First-principles data

crystal & symmetry & theory & remark & enthalpy of mixing ΔH$_{mix}$ from the Pm-3m end members Ca$_{3}$GeO and Sr$_{3}$GeO [meV atom⁻¹] \\
\hline
Sr$_{2}$CaGeO & P4/mmm, no. 123 & MACE-MPA-0 (machine-learned potential) & doubtful: the cell and its end members may not have kept one structure & 10.28 \\